First-principles data

With ωB97X-D3(BJ), we obtain for the vapor-phase reaction between the acetylacetonato complex Cu(acac) and H2O yielding CuH(acac)(OH) (acac: acetylacetonate) (remark: a species has a lower, rearranged form) a Hirshfeld charge on the Cu in the product of 0.59 e.